Simulation summary

Task: estimate the optB88-vdW//rev-vdW-DF2 result for the reaction SiF2* → SiF* + F* on Si-terminated C54-TiSi2(111) precovered with 17.6 Si per nm² (1.36 nm² cell) (remark: the same calculation in rev-vdW-DF2 missed its lab check on clean surfaces' barriers; the layer has a lower arrangement that the search missed; the barrier may be far too high, as the path may not begin at the reactant's lowest pose; the surface itself rearranges; the layer rearranges into a lower form than its reference; the search may have missed a lower arrangement of the layer).
Answer: transition-state energy relative to the gas-phase reactant -1.24 eV and transition-state destabilisation relative to the clean surface, both energies referenced to the gas (positive = less stable) -0.55 eV

Task: estimate the RPBE//rev-vdW-DF2 result for the reaction cyclo[CH2CH2CH2CH2CH2CH2]* → cyclo[CH2CH2CH2CH2CH2CH]* + H* on Mo(321).
Answer: transition-state energy relative to the gas-phase reactant 1.04 eV

Task: estimate the RPBE//rev-vdW-DF2 result for the dissociation of adsorbed CH3CH2OH into adsorbed CH3CHOH and H on F-precovered Ir(111) (11.6 F atoms per nm²) (supercell area of 1.03 nm²) (remark: any barrier to entering the layer is left out).
Answer: transition-state energy relative to the gas-phase reactant -0.11 eV

Q: What does RPBE//rev-vdW-DF2 give for the reaction Rh(EtCp)(cod)* → Rh(EtCp)* + cod* on Rh(111) (cod: 1,5-cyclooctadiene) (remark: DFT didn't follow the whole path)?
A: The transition-state energy relative to the gas-phase reactant is 2.23 eV.

Task: estimate the optB88-vdW//rev-vdW-DF2 result for the reaction Ru(cymene)(chd)* → Ru(cyclo[CH2CHCHCHCHCH])(cymene)* + H* on Ru(0001) precovered with 5.7 NH per nm² (1.59 nm² cell, chd: 1,3-cyclohexadiene, cymene: p-cymene) (remark: the same calculation in rev-vdW-DF2 missed its lab check on clean surfaces' barriers; any barrier to entering the layer is left out).
Answer: transition-state energy relative to the gas-phase reactant -0.35 eV

Task: estimate the RPBE//rev-vdW-DF2 result for the reaction Mo(N(CH3)2)4* → Mo(N(CH3)2)3* + N(CH3)2* on Si-terminated tetragonal MoSi2(112) precovered with 6.1 Cl per nm² (supercell area of 1.65 nm²) (remark: the surface itself rearranges; the layer rearranges into a higher form than its reference, and a lower one may exist; the search may have missed a lower arrangement of the layer; may include a further rebuilding of the surface; any barrier to entering the layer is left out).
Answer: transition-state energy relative to the gas-phase reactant 4.79 eV